transition-state theory on optB88-vdW//r2SCAN+rVV10 predicts that the reaction O-H* + MoCl5 → O-MoCl4* + HCl at a full inhibitor layer of FC6H4NH2 (bound by FC6H4NH2 + OH* → C6H5NF* + H2O; 3.6 per nm²), less one molecule per cell, on amorphous Al2O3 with 7.2 OH per 100 Å² of surface (supercell area 1.11 nm², p_gas = 10 Pa) (remark: not checked against measurements; one patch of a glass that a learned potential made; other bonds change too; the slab has a lower form; with estimated vibrations) has a log10 of the site-normalized net reaction rate in s⁻¹ at 250 °C, with competing channels neglected of 4.0, a log10 of the site-normalized net reaction rate in s⁻¹ at 400 °C, with competing channels neglected of 3.3 and a log10 of the site-normalized net reaction rate in s⁻¹ at 550 °C, with competing channels neglected of 2.6.

optB88-vdW//r2SCAN+rVV10 predicts that bis(ethylcyclopentadienyl)ruthenium adsorbed on a full inhibitor layer of 1,3-diisopropylimidazol-2-ylidene (bound by IiPr → C9H15N2* + ½ H2; 1.7 per nm²), less one molecule per cell, on TiN(100) (clean surface) (1.78 nm² periodic slab model) (remark: not checked against measurements; its electronic state is in doubt) has a non-dissociative adsorption energy (negative if bound) of -1.33 eV.